First-principles data

Calculations on MgI2 in R-3m with r²SCAN+D4 yield an elastic stiffness c33 of 18.11 GPa, an elastic stiffness c44 of 4.42 GPa and a νH of 0.251.

Calculations on θ-tantalum nitride in P-6m2 with AM05 yield an elastic stiffness c33 of 868.0 GPa and an elastic stiffness c44 of 255.5 GPa.

With DFT-PBEsol, we obtain for In3AlN4 in P3m1 an elastic stiffness c33 of 274.5 GPa, an elastic stiffness c44 of 52.28 GPa, a νH of 0.318, an empirical-model Hv of 9.245 GPa, a longitudinal wave velocity of the polycrystalline aggregate of 6.062 km/s and an isotropic aggregate VS of 3.130 km/s.

With DFT-PBEsol, we obtain for 2H-cuprous aluminate an elastic stiffness c33 of 579.4 GPa, an elastic stiffness c44 of 39.39 GPa, a νH of 0.302, a longitudinal wave velocity of the polycrystalline aggregate of 7.550 km/s, an isotropic aggregate VS of 4.023 km/s and a Debye temperature ΘD from the average sound velocity of 623.1 K.

With DFT-PBEsol, we obtain for Ca2Cl3Br in P-6m2 an elastic stiffness c33 of 116.1 GPa and an elastic stiffness c44 of 3.93 GPa.

Calculations on InSbSe2Te in R3m with DFT (LDA) yield an elastic stiffness c33 of 46.57 GPa and an elastic stiffness c44 of 11.06 GPa.

With DFT-PBEsol, we obtain for hexagonal zinc telluride in P63mc an elastic stiffness c33 of 101.1 GPa, an elastic stiffness c44 of 19.31 GPa, a νH of 0.303, a longitudinal wave velocity of the polycrystalline aggregate of 3.810 km/s, an isotropic aggregate VS of 2.027 km/s and a Debye temperature ΘD from the average sound velocity of 222.2 K. In experiments on ZnTe (F-43m), the Poisson's ratio is 0.3 and the longitudinal speed of sound is 3.8 km/s (298 K). In experiments on ZnTe (zincblende, F-43m), the Debye temperature is 223 K (from elastic constants, low-temperature limit).

With DFT-PBEsol, we obtain for Mg2STe in R3m an elastic stiffness c33 of 75.82 GPa, an elastic stiffness c44 of 11.43 GPa, a νH of 0.353, a longitudinal wave velocity of the polycrystalline aggregate of 4.489 km/s, an isotropic aggregate VS of 2.141 km/s and a Debye temperature ΘD from the average sound velocity of 237.4 K.

With GFN1-xTB (tight binding), we obtain for Ge3SiC2 in P3m1 an elastic stiffness c33 of 50.65 GPa, an elastic stiffness c44 of 3.20 GPa and a νH of 0.339.

Calculations on NbS2 in P63/mmc (on the lattice of NbSe2) with r²SCAN+D3(BJ) yield an elastic stiffness c33 of 8.75 GPa, an elastic stiffness c44 of 5.85 GPa and a νH of 0.193.

Calculations on InAl3O6 in R-3 (on the lattice of GaAl3O6) with DFT-PBEsol yield an elastic stiffness c33 of 384.5 GPa, an elastic stiffness c44 of 93.46 GPa, a νH of 0.284, a longitudinal wave velocity of the polycrystalline aggregate of 9.013 km/s, an isotropic aggregate VS of 4.952 km/s and a Debye temperature ΘD from the average sound velocity of 780.5 K.

With r²SCAN+D3(BJ), we obtain for SnSSe in P-3m1 an elastic stiffness c33 of 29.15 GPa, an elastic stiffness c44 of 9.34 GPa and a νH of 0.242.

Calculations on Ga2AlP3 in P3m1 with DFT-PBE yield an elastic stiffness c33 of 162.4 GPa, an elastic stiffness c44 of 44.01 GPa, a νH of 0.238, an empirical-model Hv of 7.508 GPa, a longitudinal wave velocity of the polycrystalline aggregate of 6.486 km/s and an isotropic aggregate VS of 3.802 km/s.

Calculations on TiSnSe4 in P-3m1 with DFT (LDA) yield an elastic stiffness c33 of 40.11 GPa, an elastic stiffness c44 of 10.23 GPa and a νH of 0.269.

With optB88-vdW, we obtain for Ruddlesden-Popper Ba2ZrO4 in I4/mmm an elastic stiffness c33 of 192.1 GPa and an elastic stiffness c44 of 39.33 GPa.

With DFT-PBEsol, we obtain for CaCd2 in P63/mmc an elastic stiffness c33 of 104.5 GPa, an elastic stiffness c44 of 27.17 GPa, a νH of 0.246, a longitudinal wave velocity of the polycrystalline aggregate of 3.798 km/s, an isotropic aggregate VS of 2.203 km/s and a Debye temperature ΘD from the average sound velocity of 251.9 K.